Simulation summary

The (110) surface of TiMoSi4 [F222] (8.1 Å film) was studied in LDA, where its surface energy σ equals 2.75 J/m^2.
Within GGA-PBEsol, tetragonal Sc2Ni2Sn [P4/mbm, #127] is found to have a density of states N(E) averaged over approximately E_F ± 0.4 eV of 0.663 states/eV per atom.